Relaxed structures from a DFT study of an N dangling bond (backed by two Si) near the interface of Si2N2O on Si(001)

They can include metastable forms and reference structures, such as a clean host or a free molecule. Learned potentials proposed many of the starting structures, and made any amorphous part.

A reaction's end (H9N50O25Si161, net moment 1 μB), relaxed in r2SCAN:
245
Lattice="11.5491 0 0 0 11.5491 0 -0.0578 0.2343 28.0609" pbc="T T T"
O 7.368 7.501 0.121
N 11.323 0.244 0.172
N 3.493 3.349 0.38
Si 6.538 11.502 0.632
Si 9.5 3.916 0.713
Si 1.374 0.357 0.888
Si 5.893 7.636 0.858
Si 1.364 7.783 0.913
Si 9.698 0.11 0.97
Si 5.087 3.697 0.95
Si 10.476 7.816 1.001
Si 2.063 4.041 1.134
Si 1.894 9.825 2.045
Si 5.804 1.803 2.124
Si 9.626 5.873 2.085
Si 5.954 9.661 2.082
Si 5.59 5.719 2.198
Si 9.524 2.071 2.255
Si 9.754 9.687 2.251
Si 1.669 2.106 2.42
Si 1.92 5.993 2.372
Si 7.648 5.817 3.449
Si 3.897 9.768 3.373
Si 3.8 1.915 3.493
Si 7.622 1.989 3.593
Si 11.473 5.785 3.604
Si 7.776 9.629 3.557
Si 0.089 9.758 3.617
Si 11.356 2.044 3.746
Si 3.827 5.936 3.693
Si 3.826 0.046 4.894
Si 3.83 3.886 4.875
Si 7.669 3.94 4.902
Si 7.682 7.712 4.908
Si 11.531 7.774 4.922
Si 3.863 7.905 4.917
Si 7.696 11.582 4.915
Si 11.511 0.081 5.021
Si 11.475 3.954 5.054
Si 1.925 0.072 6.302
Si 5.756 0.064 6.259
Si 1.927 3.895 6.276
Si 5.743 3.937 6.252
Si 9.54 3.935 6.34
Si 1.923 7.791 6.273
Si 5.769 7.807 6.296
Si 9.6 7.757 6.297
Si 9.575 11.597 6.338
Si 5.76 2.01 7.615
Si 1.937 5.831 7.614
Si 5.735 5.845 7.636
Si 1.922 1.996 7.658
Si 9.58 1.996 7.672
Si 9.585 5.845 7.689
Si 1.899 9.7 7.662
Si 5.763 9.725 7.665
Si 9.577 9.679 7.689
Si 3.848 2.021 8.999
Si 7.656 2.006 9.018
Si 11.529 1.999 9
Si 0.008 5.8 8.982
Si 3.824 5.816 9.013
Si 7.649 5.832 9.027
Si 3.832 9.715 9.021
Si 11.529 9.692 9.023
Si 7.658 9.721 9.056
Si 0.005 7.723 10.32
Si 3.828 7.754 10.33
Si -0.016 0.092 10.367
Si 3.838 0.122 10.37
Si 7.66 0.116 10.411
Si -0.005 3.898 10.398
Si 3.818 3.903 10.418
Si 7.661 3.902 10.414
Si 7.646 7.764 10.357
Si 9.615 7.725 11.635
Si 9.615 0.102 11.731
Si 1.915 0.161 11.727
Si 5.724 7.718 11.709
Si 1.919 7.755 11.689
Si 5.729 0.123 11.778
Si 1.895 3.896 11.815
Si 5.735 3.878 11.795
Si 9.613 3.889 11.763
Si 9.625 9.649 12.947
Si 1.909 9.735 12.951
Si 5.699 9.668 12.989
Si 5.751 5.811 13.117
Si 1.926 5.869 13.11
Si 9.576 5.857 13.054
Si 9.655 1.979 13.178
Si 1.892 1.994 13.262
Si 5.721 2.005 13.258
Si 7.672 9.53 14.214
Si 3.774 9.688 14.342
Si 0.004 9.817 14.28
Si 11.497 5.987 14.383
Si 7.735 1.933 14.534
Si 3.852 5.797 14.511
Si 7.684 5.77 14.469
Si 3.791 1.984 14.715
Si 11.518 2.037 14.692
Si 7.652 11.359 15.594
Si 7.595 7.736 15.742
Si 3.779 7.795 15.724
Si -0.029 7.986 15.665
Si 0.002 4.19 15.842
Si 7.826 3.887 15.902
Si 3.802 11.434 15.907
Si 11.438 11.487 15.931
Si 3.81 4.003 16.088
Si 9.556 8.204 16.921
Si 5.844 10.681 16.909
Si 1.849 7.855 17.084
Si 5.648 8.161 17.082
Si 5.904 3.676 17.229
Si 9.367 11.102 17.166
Si 9.743 4.412 17.323
Si 1.798 4.641 17.331
Si 1.825 11.1 17.26
O 9.299 0.992 17.981
N 1.682 6.298 18.027
N 1.895 9.436 17.964
N 9.097 9.577 18.046
N 6.116 2.186 18.216
H 10.113 3.326 18.251
O 5.324 7.247 18.441
O 1.49 3.493 18.475
Si 9.766 6.567 18.486
N 1.933 0.656 18.588
N 6.332 4.691 18.625
Si 6.162 0.499 18.73
N 8.256 7.148 19.102
Si 1.74 2.2 19.417
Si 8.876 1.441 19.476
Si 6.68 3.241 19.478
Si 5.519 5.964 19.451
Si 8.291 8.847 19.493
N 4.86 11.21 19.596
Si 3.317 0.331 19.714
Si 1.117 6.54 19.698
N 11.015 7.019 19.659
Si 1.643 9.441 19.676
N 7.511 0.482 19.862
N 3.384 2.04 19.939
N 8.29 3.014 19.915
H 7.914 6.675 19.935
O 6.81 9.393 19.919
N 4.135 5.104 20.005
O 0.059 9.629 19.995
N 2.102 7.9 20.329
O 10.17 1.144 20.403
N 2.492 10.618 20.583
Si 4.146 3.37 20.679
Si 10.838 8.391 20.727
O 5.733 3.034 20.781
N 1.355 5.287 20.776
Si 5.524 10.037 20.774
N 0.843 2.461 20.933
O 6.26 6.488 20.865
N 9.222 8.788 20.95
Si 3.018 5.441 21.244
N 4.721 8.612 21.428
Si 7.489 0.378 21.596
Si 10.875 2.039 21.569
Si 8.502 3.3 21.632
O 10.121 3.494 21.722
Si 1.351 3.88 21.797
Si 3.078 8.12 21.801
N 3.068 3.851 21.872
H 7.863 4.548 21.998
N 6.035 11.169 21.988
Si 5.895 7.493 22.134
O -0.024 8.2 22.186
Si 2.413 10.758 22.265
N 8.719 11.004 22.327
N 8.11 1.81 22.432
N 3.065 6.567 22.501
Si 8.679 9.325 22.485
O 3.629 11.678 22.643
H 6.018 4.506 22.708
N 7.153 8.534 22.744
O 1.07 11.402 22.845
H 5.953 3.824 22.993
N 2.569 9.236 22.978
Si 5.12 0.392 23.228
N 10.775 1.428 23.203
Si 9.153 0.748 23.387
N 5.232 2.023 23.45
N 0.822 4.278 23.449
N 5.351 6.531 23.537
H 6.726 8.96 23.569
Si 11.09 8.083 23.749
Si 0.834 1.084 23.882
N 2.209 2.113 23.946
O 7.923 6.099 23.87
N 10.524 6.503 23.928
N 9.732 9.142 23.914
Si 3.766 5.985 24.002
Si 3.956 2.599 24.263
N 3.514 4.32 24.423
Si 11.318 5.111 24.432
Si 1.931 3.65 24.64
Si 6.51 6.04 24.644
Si 2.194 9.365 24.636
Si 9.195 5.955 24.815
N 5.396 11.324 24.811
N 0.863 8.238 24.855
H 1.808 10.709 24.944
N 8.535 11.593 24.893
N 9.861 4.363 25.014
H 5.188 10.39 25.135
O 6.546 4.571 25.314
Si 9.217 10.062 25.277
N 3.171 6.775 25.428
O 0.575 0.728 25.454
O 3.451 9.289 25.738
O 6.439 7.192 25.804
N 0.606 5.582 25.912
Si 1.481 7.005 25.889
Si 5.419 0.999 26.003
N 4.13 2.105 25.982
O 8.114 9.23 26.148
N 6.873 1.982 26.155
O 8.919 6.704 26.24
Si 8.256 1.005 26.348
N 9.797 1.755 26.331
N 1.646 3.281 26.326
O 10.424 10.51 26.286
Si 9.758 3.449 26.445
Si 10.982 0.498 26.534
Si 6.872 3.643 26.612
Si 7.721 7.743 26.617
Si 3.54 7.941 26.65
Si 2.949 2.458 27.132
Si 0.79 4.442 27.244
N 8.375 3.898 27.38
N 1.976 7.695 27.405
O 5.454 11.692 27.431
O 5.801 4.225 27.639
H 10.022 8.186 27.649
N 10.794 3.975 27.706
O 4.696 8.008 27.749
O 2.396 1.048 27.799
N 8.146 0.3 28.001

A reaction's end (H9N50O25Si161, net moment 1 μB), relaxed in r2SCAN:
245
Lattice="11.5491 0 0 0 11.5491 0 -0.0578 0.2343 28.0609" pbc="T T T"
O 7.36 7.48 0.101
N 11.326 0.243 0.168
N 3.498 3.344 0.383
Si 6.537 11.487 0.632
Si 9.5 3.927 0.723
Si 1.377 0.356 0.885
Si 5.901 7.623 0.863
Si 1.38 7.787 0.91
Si 9.699 0.108 0.968
Si 5.077 3.68 1.002
Si 10.487 7.819 0.997
Si 2.071 4.039 1.141
Si 1.898 9.827 2.048
Si 5.793 1.777 2.145
Si 9.626 5.882 2.089
Si 5.962 9.65 2.088
Si 5.584 5.717 2.221
Si 9.517 2.07 2.253
Si 9.761 9.686 2.252
Si 1.667 2.102 2.42
Si 1.925 5.994 2.373
Si 3.901 9.764 3.377
Si 3.791 1.905 3.507
Si 7.648 5.818 3.458
Si 7.62 1.981 3.599
Si 11.475 5.787 3.604
Si 7.784 9.625 3.562
Si 0.093 9.758 3.62
Si 11.352 2.042 3.744
Si 3.821 5.939 3.709
Si 3.827 3.883 4.88
Si 7.668 3.936 4.904
Si 7.683 7.711 4.915
Si 11.532 7.774 4.925
Si 3.86 7.908 4.928
Si 3.823 11.587 4.904
Si 7.698 11.577 4.921
Si 11.509 0.08 5.023
Si 11.474 3.952 5.052
Si 1.921 0.067 6.309
Si 5.756 0.06 6.264
Si 1.923 3.892 6.278
Si 5.742 3.934 6.255
Si 9.539 3.932 6.34
Si 1.919 7.79 6.281
Si 5.768 7.806 6.302
Si 9.601 7.755 6.301
Si 9.576 11.593 6.343
Si 5.759 2.007 7.617
Si 1.934 5.828 7.617
Si 5.734 5.843 7.639
Si 1.919 1.993 7.661
Si 9.579 1.993 7.673
Si 9.583 5.841 7.69
Si 1.894 9.696 7.669
Si 5.762 9.723 7.671
Si 9.575 9.675 7.693
Si 3.847 2.019 9
Si 7.655 2.004 9.021
Si 11.527 1.996 9.002
Si 0.005 5.795 8.983
Si 3.822 5.812 9.015
Si 7.647 5.829 9.029
Si 3.829 9.712 9.025
Si 11.525 9.687 9.029
Si 7.657 9.718 9.06
Si 0 7.717 10.322
Si 3.825 7.75 10.332
Si -0.02 0.089 10.368
Si 3.835 0.12 10.37
Si 7.659 0.114 10.413
Si -0.009 3.895 10.399
Si 3.815 3.9 10.419
Si 7.659 3.9 10.417
Si 7.644 7.76 10.361
Si 9.612 7.719 11.639
Si 9.613 0.099 11.733
Si 1.911 0.159 11.724
Si 5.72 7.714 11.711
Si 1.914 7.751 11.689
Si 5.726 0.121 11.778
Si 1.891 3.893 11.814
Si 5.732 3.875 11.796
Si 9.611 3.886 11.765
Si 9.623 9.646 12.948
Si 1.903 9.732 12.946
Si 5.694 9.666 12.988
Si 5.748 5.807 13.119
Si 1.92 5.866 13.11
Si 9.572 5.851 13.06
Si 9.653 1.975 13.18
Si 1.885 1.991 13.26
Si 5.718 2.001 13.258
Si 7.668 9.522 14.21
Si 3.765 9.687 14.337
Si 0.003 9.817 14.28
Si 11.494 5.984 14.388
Si 7.732 1.926 14.532
Si 3.845 5.795 14.508
Si 7.679 5.761 14.475
Si 3.783 1.979 14.709
Si 11.515 2.034 14.694
Si 7.647 11.351 15.589
Si 7.595 7.731 15.741
Si 3.771 7.794 15.718
Si -0.029 7.987 15.665
Si -0.001 4.186 15.848
Si 7.82 3.874 15.907
Si 3.79 11.432 15.903
Si 11.435 11.486 15.934
Si 3.799 3.998 16.08
Si 9.556 8.206 16.917
Si 5.832 10.675 16.893
Si 1.848 7.86 17.088
Si 5.642 8.161 17.069
Si 5.885 3.659 17.219
Si 9.361 11.1 17.164
Si 9.739 4.407 17.326
Si 1.797 4.643 17.336
Si 1.82 11.105 17.268
O 9.293 1.003 17.957
N 1.685 6.301 18.028
N 1.893 9.44 17.971
N 9.096 9.574 18.048
N 6.077 2.178 18.23
H 10.115 3.33 18.264
O 5.31 7.25 18.428
O 1.497 3.501 18.486
Si 9.771 6.565 18.478
N 1.935 0.666 18.595
N 6.302 4.686 18.603
Si 6.152 0.482 18.716
N 8.253 7.139 19.08
Si 1.734 2.208 19.432
Si 5.497 5.96 19.429
Si 8.864 1.445 19.454
Si 6.647 3.247 19.476
Si 8.289 8.832 19.491
N 4.856 11.199 19.592
Si 3.317 0.335 19.72
Si 1.118 6.545 19.698
N 11.019 7.024 19.652
Si 1.641 9.444 19.684
N 7.519 0.445 19.821
N 8.256 3.008 19.898
H 7.897 6.657 19.902
O 6.809 9.374 19.927
N 3.377 2.043 19.967
N 4.112 5.116 20.003
O 0.056 9.632 20.003
N 2.101 7.905 20.337
O 10.171 1.17 20.372
N 2.496 10.62 20.587
Si 4.136 3.383 20.698
Si 10.841 8.386 20.729
O 5.73 3.096 20.812
N 1.343 5.302 20.789
O 6.272 6.467 20.827
Si 5.514 10.017 20.771
N 0.817 2.49 20.939
N 9.218 8.747 20.95
Si 3.006 5.457 21.249
N 4.729 8.582 21.428
Si 7.508 0.303 21.547
Si 10.841 2.065 21.562
Si 8.432 3.257 21.625
O 10.046 3.501 21.741
Si 1.343 3.895 21.808
Si 3.08 8.124 21.811
N 3.059 3.869 21.883
H 7.686 4.434 22.039
N 6.038 11.148 21.979
Si 5.903 7.441 22.111
O -0.021 8.211 22.193
N 8.115 1.721 22.343
Si 2.432 10.776 22.269
N 8.726 10.943 22.315
N 3.055 6.575 22.516
Si 8.679 9.272 22.492
O 3.646 11.709 22.626
N 7.166 8.458 22.755
O 1.078 11.402 22.843
N 2.597 9.255 22.984
Si 5.144 0.438 23.203
N 10.761 1.421 23.183
Si 9.148 0.711 23.353
N 5.256 2.08 23.408
N 0.821 4.281 23.46
N 5.377 6.399 23.474
H 6.755 8.837 23.61
Si 11.106 8.096 23.76
Si 0.828 1.088 23.868
N 2.21 2.107 23.941
O 7.939 5.993 23.903
N 10.54 6.518 23.944
N 9.727 9.128 23.932
Si 3.773 5.966 23.997
H 7.573 3.042 24.099
H 8.232 3.36 24.211
Si 3.977 2.619 24.251
N 3.501 4.318 24.435
Si 11.353 5.139 24.455
Si 1.928 3.633 24.644
Si 6.509 6.01 24.644
Si 2.218 9.384 24.64
Si 9.223 5.957 24.84
N 5.405 11.368 24.791
N 0.887 8.254 24.857
H 1.833 10.73 24.948
N 8.533 11.606 24.882
N 9.927 4.394 25.066
H 5.219 10.419 25.087
Si 9.208 10.072 25.276
O 0.56 0.73 25.438
O 6.423 4.594 25.396
N 3.207 6.793 25.418
O 6.444 7.236 25.731
O 3.478 9.308 25.739
N 0.643 5.602 25.93
Si 1.515 7.023 25.891
Si 5.412 0.997 26.026
N 4.131 2.11 25.976
N 6.854 1.982 26.209
O 8.915 6.731 26.24
O 8.097 9.256 26.154
Si 8.252 1.012 26.35
N 9.793 1.761 26.341
N 1.638 3.276 26.332
O 10.415 10.516 26.285
Si 10.979 0.501 26.531
Si 9.78 3.452 26.467
Si 7.706 7.761 26.597
Si 3.568 7.956 26.645
Si 6.861 3.648 26.653
Si 2.95 2.458 27.13
Si 0.801 4.449 27.254
N 8.387 3.916 27.373
N 2.006 7.713 27.404
O 5.442 11.664 27.436
H 10.027 8.194 27.647
N 10.808 3.978 27.733
O 5.846 4.224 27.734
O 4.719 8.011 27.746
O 2.4 1.044 27.795
N 8.145 0.291 27.999

A reaction's end (H9N50O25Si161, net moment 1 μB), relaxed in r2SCAN:
245
Lattice="11.5491 0 0 0 11.5491 0 -0.0578 0.2343 28.0609" pbc="T T T"
O 7.351 7.456 0.116
N 11.33 0.213 0.183
N 3.5 3.329 0.365
Si 9.491 3.918 0.737
Si 6.526 11.474 0.684
Si 1.386 0.328 0.903
Si 5.098 3.697 0.928
Si 5.886 7.623 0.872
Si 1.364 7.766 0.913
Si 9.698 0.093 1
Si 10.477 7.807 0.999
Si 2.075 4.02 1.146
Si 1.899 9.803 2.047
Si 5.81 1.805 2.108
Si 9.618 5.875 2.092
Si 5.957 9.635 2.106
Si 5.577 5.706 2.195
Si 9.526 2.062 2.257
Si 9.756 9.67 2.263
Si 1.671 2.084 2.417
Si 1.919 5.978 2.371
Si 3.896 9.751 3.387
Si 3.805 1.915 3.489
Si 7.637 5.813 3.453
Si 7.621 1.985 3.593
Si 11.471 5.774 3.605
Si 7.782 9.614 3.576
Si 0.092 9.745 3.624
Si 11.359 2.04 3.748
Si 3.82 5.926 3.699
Si 3.826 0.043 4.888
Si 3.829 3.878 4.874
Si 7.667 3.934 4.899
Si 7.677 7.701 4.92
Si 11.531 7.763 4.924
Si 3.862 7.893 4.923
Si 7.694 11.579 4.913
Si 11.509 0.073 5.017
Si 11.473 3.945 5.054
Si 1.923 0.07 6.299
Si 5.754 0.06 6.259
Si 1.924 3.892 6.275
Si 5.739 3.935 6.253
Si 9.537 3.933 6.339
Si 9.6 7.747 6.301
Si 1.921 7.783 6.279
Si 5.764 7.8 6.306
Si 9.574 11.594 6.337
Si 5.757 2.008 7.612
Si 1.936 5.824 7.615
Si 5.731 5.839 7.641
Si 1.918 1.995 7.655
Si 9.576 1.993 7.668
Si 9.582 5.837 7.692
Si 1.895 9.698 7.66
Si 5.758 9.723 7.667
Si 9.571 9.674 7.687
Si 3.843 2.022 8.997
Si 7.652 2.005 9.017
Si 11.525 1.999 8.998
Si 0.006 5.798 8.983
Si 3.819 5.815 9.016
Si 7.646 5.832 9.03
Si 3.826 9.714 9.023
Si 11.525 9.69 9.022
Si 7.653 9.721 9.057
Si 0 7.72 10.321
Si 3.821 7.753 10.333
Si 3.833 0.126 10.369
Si 7.655 0.118 10.411
Si 11.526 0.093 10.365
Si -0.01 3.898 10.399
Si 3.814 3.903 10.419
Si 7.657 3.901 10.415
Si 7.639 7.763 10.36
Si 9.61 7.727 11.635
Si 9.61 0.106 11.729
Si 1.907 0.164 11.724
Si 5.716 7.723 11.709
Si 1.912 7.758 11.692
Si 5.723 0.127 11.776
Si 1.889 3.898 11.815
Si 5.73 3.881 11.794
Si 9.608 3.893 11.764
Si 9.621 9.653 12.946
Si 1.9 9.741 12.951
Si 5.69 9.673 12.987
Si 5.744 5.814 13.118
Si 1.917 5.873 13.113
Si 9.571 5.86 13.058
Si 9.653 1.982 13.18
Si 1.883 1.997 13.262
Si 5.716 2.011 13.258
Si 7.663 9.536 14.202
Si 3.765 9.697 14.337
Si -0.005 9.825 14.278
Si 11.489 5.995 14.388
Si 7.73 1.939 14.529
Si 3.845 5.804 14.507
Si 7.676 5.775 14.472
Si 3.782 1.988 14.707
Si 11.512 2.043 14.693
Si 7.653 11.364 15.585
Si 7.595 7.747 15.736
Si 3.769 7.804 15.721
Si -0.027 7.999 15.668
Si -0.006 4.197 15.849
Si 7.819 3.888 15.908
Si 3.789 11.443 15.905
Si 11.434 11.494 15.937
Si 3.796 4.008 16.081
Si 9.552 8.222 16.913
Si 5.838 10.689 16.883
Si 1.847 7.871 17.084
Si 5.644 8.177 17.06
Si 5.884 3.675 17.214
Si 9.36 11.119 17.155
Si 9.736 4.424 17.329
Si 1.791 4.655 17.325
Si 1.821 11.108 17.255
O 9.278 1.018 17.973
N 1.677 6.312 18.035
N 1.901 9.449 17.981
N 9.098 9.595 18.051
N 6.069 2.194 18.248
H 10.095 3.352 18.282
O 5.311 7.274 18.434
O 1.49 3.514 18.486
Si 9.764 6.59 18.476
N 1.927 0.665 18.598
N 6.291 4.699 18.614
Si 6.148 0.494 18.708
N 8.26 7.167 19.109
Si 1.727 2.212 19.409
Si 5.494 5.983 19.423
Si 8.84 1.459 19.459
Si 6.63 3.265 19.485
Si 8.296 8.865 19.484
N 4.85 11.212 19.589
Si 3.313 0.349 19.704
Si 1.106 6.564 19.691
N 11.012 7.059 19.658
Si 1.655 9.459 19.686
N 7.498 0.465 19.848
N 8.238 3.024 19.924
H 7.909 6.689 19.934
O 6.804 9.385 19.927
N 3.37 2.057 19.957
N 4.099 5.143 20
O 0.078 9.668 20.032
N 2.102 7.916 20.346
O 10.12 1.167 20.411
N 2.519 10.635 20.604
Si 4.113 3.417 20.66
Si 10.837 8.423 20.73
Si 5.5 10.012 20.74
O 5.707 3.125 20.832
N 1.329 5.318 20.79
O 6.264 6.476 20.832
N 0.805 2.493 20.923
N 9.223 8.837 20.95
Si 2.991 5.475 21.249
N 4.723 8.59 21.434
Si 7.487 0.334 21.57
Si 10.84 2.064 21.554
Si 8.418 3.283 21.636
O 10.033 3.485 21.773
Si 1.333 3.901 21.785
Si 3.073 8.131 21.814
N 3.05 3.877 21.876
N 6.014 11.14 21.972
H 7.705 4.478 22.069
Si 5.91 7.457 22.11
O -0.033 8.206 22.194
Si 2.421 10.78 22.278
N 7.982 1.794 22.41
N 8.693 11.022 22.387
N 3.049 6.582 22.525
Si 8.678 9.334 22.498
O 3.606 0.189 22.717
N 7.169 8.484 22.751
O 1.072 11.419 22.847
N 2.591 9.264 22.993
Si 5.129 0.329 23.21
N 10.771 1.395 23.165
N 5.167 2.04 23.383
H 6.043 2.544 23.381
N 0.798 4.252 23.441
Si 9.068 0.818 23.467
N 5.381 6.389 23.47
H 6.788 8.802 23.644
Si 11.088 8.081 23.754
Si 0.822 1.086 23.889
O 7.946 6.049 23.871
N 10.529 6.498 23.944
N 9.725 9.13 23.927
N 2.205 2.122 23.967
Si 3.774 5.978 23.997
H 9.233 2.275 24.29
Si 3.879 2.611 24.307
N 3.492 4.317 24.446
Si 11.321 5.105 24.432
Si 6.524 5.96 24.617
Si 2.189 9.367 24.648
Si 1.888 3.675 24.674
Si 9.208 5.94 24.832
N 5.395 11.36 24.809
N 0.874 8.222 24.851
N 8.488 11.553 24.945
N 9.882 4.353 25.039
H 1.773 10.703 24.958
H 5.235 10.408 25.109
O 6.545 4.459 25.232
Si 9.195 10.034 25.295
O 0.535 0.734 25.447
N 3.208 6.792 25.414
O 3.449 9.306 25.744
O 6.434 7.102 25.784
N 0.672 5.537 25.88
Si 1.51 6.99 25.88
N 4.124 2.075 25.976
Si 5.41 0.966 26.076
O 8.08 9.177 26.133
N 6.853 1.951 26.172
N 1.626 3.24 26.342
O 8.916 6.673 26.253
O 10.413 10.483 26.292
Si 8.242 0.968 26.4
N 9.784 1.733 26.391
Si 9.757 3.435 26.474
Si 10.973 0.466 26.561
Si 6.868 3.621 26.611
Si 7.698 7.692 26.619
Si 3.549 7.952 26.655
Si 2.937 2.432 27.15
Si 0.795 4.424 27.266
N 8.362 3.89 27.38
N 1.988 7.676 27.398
O 5.442 11.638 27.46
O 5.776 4.246 27.587
H 10.016 8.181 27.648
N 10.786 3.994 27.714
O 4.716 8.029 27.735
O 2.402 1.009 27.791
N 8.13 0.274 28.032

A reaction's end (H9N50O25Si161, net moment 1 μB), relaxed in HSE06:
245
Lattice="11.5491 0 0 0 11.5491 0 -0.0578 0.2343 28.0609" pbc="T T T"
O 7.353 7.51 0.108
N 11.324 0.24 0.167
N 3.497 3.341 0.39
Si 6.545 11.518 0.629
Si 9.512 3.915 0.723
Si 5.884 7.64 0.85
Si 1.371 0.355 0.887
Si 1.361 7.776 0.913
Si 9.702 0.115 0.964
Si 5.085 3.688 0.969
Si 10.475 7.814 1.02
Si 2.069 4.035 1.137
Si 1.887 9.822 2.046
Si 5.807 1.8 2.143
Si 9.628 5.87 2.1
Si 5.952 9.668 2.075
Si 5.588 5.723 2.201
Si 9.53 2.069 2.26
Si 9.754 9.694 2.255
Si 1.67 2.102 2.421
Si 1.921 5.99 2.374
Si 3.895 9.771 3.37
Si 3.799 1.912 3.498
Si 7.645 5.818 3.454
Si 7.629 1.991 3.602
Si 11.476 5.784 3.609
Si 7.773 9.631 3.555
Si 0.088 9.758 3.62
Si 3.826 5.938 3.697
Si 11.36 2.044 3.752
Si 3.824 0.044 4.898
Si 3.831 3.886 4.875
Si 7.67 3.943 4.908
Si 7.681 7.715 4.909
Si 11.53 7.774 4.924
Si 3.862 7.91 4.917
Si 7.697 11.581 4.918
Si 11.512 0.08 5.025
Si 11.477 3.954 5.06
Si 1.925 0.072 6.306
Si 5.756 0.065 6.26
Si 1.93 3.895 6.279
Si 5.742 3.937 6.254
Si 9.541 3.937 6.344
Si 1.922 7.793 6.274
Si 5.767 7.809 6.296
Si 9.599 7.758 6.297
Si 9.575 11.597 6.341
Si 5.758 2.01 7.616
Si 1.937 5.833 7.614
Si 5.734 5.847 7.636
Si 1.922 1.997 7.66
Si 9.579 1.996 7.673
Si 9.584 5.848 7.69
Si 1.898 9.7 7.664
Si 5.762 9.726 7.666
Si 9.576 9.679 7.69
Si 3.848 2.022 9
Si 7.655 2.007 9.019
Si 11.529 2 9.001
Si 0.008 5.8 8.981
Si 3.823 5.817 9.014
Si 7.647 5.833 9.027
Si 3.83 9.717 9.021
Si 11.528 9.692 9.024
Si 7.657 9.723 9.056
Si 0.005 7.723 10.319
Si 3.826 7.756 10.329
Si -0.018 0.093 10.367
Si 3.836 0.123 10.37
Si 7.659 0.117 10.411
Si -0.007 3.9 10.398
Si 3.815 3.905 10.417
Si 7.659 3.904 10.414
Si 7.645 7.766 10.357
Si 9.614 7.725 11.633
Si 9.614 0.103 11.73
Si 1.913 0.162 11.726
Si 5.721 7.722 11.707
Si 1.918 7.755 11.689
Si 5.727 0.126 11.777
Si 1.893 3.896 11.815
Si 5.732 3.879 11.794
Si 9.611 3.89 11.762
Si 9.625 9.65 12.945
Si 1.908 9.735 12.948
Si 5.696 9.672 12.987
Si 5.746 5.815 13.112
Si 1.923 5.87 13.109
Si 9.574 5.857 13.053
Si 9.653 1.98 13.177
Si 1.889 1.994 13.261
Si 5.717 2.006 13.255
Si 7.671 9.533 14.209
Si 3.772 9.688 14.341
Si 0.004 9.819 14.278
Si 11.495 5.989 14.383
Si 7.731 1.936 14.53
Si 3.849 5.798 14.508
Si 7.678 5.776 14.463
Si 3.787 1.981 14.712
Si 11.515 2.036 14.691
Si 7.648 11.36 15.59
Si 7.593 7.742 15.735
Si 3.774 7.795 15.724
Si -0.032 7.99 15.664
Si -0.004 4.191 15.841
Si 7.816 3.894 15.894
Si 3.798 11.429 15.907
Si 11.438 11.485 15.933
Si 3.807 4.002 16.081
Si 9.55 8.213 16.918
Si 5.843 10.676 16.907
Si 1.844 7.854 17.088
Si 5.648 8.159 17.075
Si 5.899 3.668 17.23
Si 9.362 11.103 17.163
Si 9.729 4.425 17.309
Si 1.794 4.639 17.329
Si 1.827 11.094 17.266
O 9.294 0.985 17.985
N 1.678 6.295 18.024
N 1.894 9.432 17.967
N 9.097 9.581 18.039
N 6.11 2.183 18.217
H 10.078 3.337 18.239
O 5.33 7.234 18.424
O 1.498 3.482 18.464
Si 9.764 6.577 18.479
N 1.942 0.65 18.594
N 6.324 4.681 18.622
Si 6.16 0.496 18.732
N 8.257 7.158 19.095
Si 1.745 2.199 19.419
Si 5.515 5.958 19.443
Si 8.87 1.438 19.477
Si 6.674 3.234 19.479
Si 8.293 8.854 19.486
N 4.862 11.209 19.596
Si 3.319 0.327 19.717
Si 1.116 6.538 19.695
N 11.015 7.019 19.652
Si 1.648 9.436 19.679
N 7.504 0.485 19.864
N 3.384 2.037 19.945
N 8.286 3.01 19.91
H 7.901 6.685 19.92
O 6.814 9.401 19.914
N 4.132 5.1 20
O 0.068 9.624 20.005
N 2.104 7.894 20.327
O 10.166 1.147 20.4
N 2.504 10.609 20.588
Si 4.144 3.375 20.674
Si 10.839 8.386 20.722
O 5.729 3.042 20.784
N 1.357 5.286 20.774
Si 5.53 10.04 20.775
N 0.841 2.465 20.928
O 6.254 6.486 20.852
N 9.226 8.796 20.94
Si 3.016 5.444 21.238
N 4.724 8.615 21.426
Si 7.489 0.378 21.596
Si 10.873 2.039 21.563
Si 8.502 3.292 21.625
O 10.118 3.49 21.716
Si 1.352 3.878 21.798
Si 3.082 8.122 21.795
N 3.069 3.855 21.87
H 7.861 4.539 21.994
N 6.035 11.171 21.991
Si 5.893 7.487 22.124
O -0.038 8.18 22.184
Si 2.419 10.754 22.27
N 8.714 11.002 22.329
N 8.117 1.804 22.425
N 3.079 6.568 22.491
Si 8.679 9.323 22.477
N 7.155 8.527 22.729
O 3.636 11.663 22.664
H 6.072 4.475 22.754
O 1.082 11.413 22.84
H 5.982 3.792 23.038
N 2.561 9.228 22.975
Si 5.125 0.386 23.241
N 10.778 1.425 23.193
Si 9.159 0.746 23.38
N 0.817 4.277 23.448
N 5.233 2.014 23.476
N 5.356 6.52 23.528
H 6.728 8.951 23.553
Si 11.083 8.076 23.747
Si 0.837 1.089 23.876
N 2.206 2.124 23.945
O 7.927 6.087 23.875
N 10.52 6.5 23.946
N 9.73 9.143 23.907
Si 3.769 5.985 23.994
Si 3.946 2.598 24.267
N 3.51 4.324 24.421
Si 11.317 5.108 24.437
Si 1.928 3.661 24.645
Si 6.514 6.048 24.645
Si 2.183 9.353 24.632
Si 9.193 5.95 24.828
N 5.409 11.323 24.822
N 0.856 8.227 24.851
H 1.777 10.694 24.93
N 8.549 11.604 24.892
N 9.865 4.366 25.029
H 5.18 10.4 25.158
Si 9.223 10.069 25.27
O 0.574 0.728 25.444
O 6.547 4.601 25.355
N 3.171 6.786 25.415
O 3.433 9.294 25.74
O 6.442 7.223 25.779
N 0.625 5.566 25.905
Si 1.483 6.999 25.881
Si 5.431 1.02 25.99
N 4.128 2.111 25.983
N 6.887 1.996 26.15
O 8.13 9.237 26.147
O 8.906 6.706 26.244
Si 8.265 1.013 26.348
N 9.805 1.759 26.336
N 1.652 3.277 26.33
O 10.428 10.514 26.278
Si 10.984 0.498 26.529
Si 9.766 3.451 26.457
Si 6.885 3.649 26.628
Si 7.718 7.755 26.609
Si 3.529 7.944 26.646
Si 2.951 2.455 27.138
Si 0.799 4.436 27.245
N 8.388 3.896 27.395
N 1.968 7.686 27.402
O 5.466 11.725 27.43
N 10.803 3.979 27.714
O 5.82 4.201 27.672
O 4.683 8.002 27.747
H 10.014 8.173 27.67
O 2.394 1.049 27.805
N 8.151 0.312 28.001
